Simulation summary

PBEsol gives CsLiSO4 (F-43m) a formation energy from the elements of -2.00 eV atom⁻¹.
r²SCAN+D3(BJ) gives Zr2SnS3Se3 (P3m1) a formation energy from the elements of -1.30 eV atom⁻¹.
r2SCAN gives the sodium lithium antimonide NaLi2Sb (R3m, no. 160) a formation energy from the elements of -0.64 eV atom⁻¹.
r2SCAN predicts that Fr2KSbH2F4 (I4/mmm) has a formation energy from the elements of -1.82 eV atom⁻¹.
r2SCAN predicts that the hafnium zirconium titanium nitride HfZr2TiN4 (P-6m2, no. 187) has a formation energy from the elements of -1.83 eV atom⁻¹.
r²SCAN+rVV10+SOC predicts that the lead zinc sulfide PbZn3S4 (P-43m, no. 215) has a formation energy from the elements of -0.73 eV atom⁻¹.
BEEF-vdW predicts that C7Si4Ti3 (R3m, no. 160) has a formation energy from the elements of -0.17 eV atom⁻¹.
HSE06 gives VPd2Cu intermetallic (P4/mmm, no. 123) a formation energy from the elements of -0.23 eV atom⁻¹.
PET-OMat-S+D3(BJ) (machine-learned potential) predicts that the calcium strontium sulfide CaSr3S4 (Cmmm, no. 65) has a formation energy from the elements of -2.31 eV atom⁻¹.
PBEsol predicts that Ti2Al intermetallic (P63/mmc, no. 194) has a formation energy from the elements of -0.31 eV atom⁻¹.
PBEsol gives AlAsB3N3 (Pm, no. 6) a formation energy from the elements of -0.58 eV atom⁻¹.
optB86b-vdW gives the scandium vanadium nitride ScV2N2 (Immm, no. 71) (remark: doubtful: it includes the strain energy of another functional's geometry) a formation energy from the elements of -1.41 eV atom⁻¹.
AM05 predicts that GaAlB2N4 (R3m) (remark: doubtful: it includes the strain energy of another functional's geometry) has a formation energy from the elements of -0.94 eV atom⁻¹.
LDA predicts that the vanadium germanide VGe2 (I4/mmm, no. 139) has a formation energy from the elements of -0.22 eV atom⁻¹.
LDA gives SSe3Te2Ti3 (P3m1, no. 156) a formation energy from the elements of -1.05 eV atom⁻¹.
PBEsol+D3(BJ)-ATM gives Sr3PBr3 (Pm-3m) a formation energy from the elements of -2.03 eV atom⁻¹.
HSE06 gives WRuNi2 (I-4m2) a formation energy from the elements of 0.03 eV atom⁻¹.
HSE06 predicts that the titanium germanide Ti2Ge (P4/nmm, no. 129) has a formation energy from the elements of -0.63 eV atom⁻¹.
PBEsol gives the calcium palladium silver phosphide Ca2PdAgP2 (P-6m2, no. 187) a formation energy from the elements of -0.90 eV atom⁻¹.
rev-vdW-DF2 predicts that S3Se5Sn3Ti (P3m1, no. 156) (remark: doubtful: it includes the strain energy of another functional's geometry) has a formation energy from the elements of -0.54 eV atom⁻¹.
TPSS predicts that SnCu intermetallic (Cmcm, no. 63) has a formation energy from the elements of -0.01 eV atom⁻¹.
mBEEF predicts that the scandium indium telluride Sc2InTe (R3m, no. 160) has a formation energy from the elements of -0.70 eV atom⁻¹.
HSE06 predicts that BaSrMg4 (F-43m) (remark: doubtful: it includes the strain energy of another functional's geometry) has a formation energy from the elements of -0.10 eV atom⁻¹.
RPA@r²SCAN gives IrPt intermetallic (P4/mmm, no. 123) a formation energy from the elements of 0.11 eV atom⁻¹.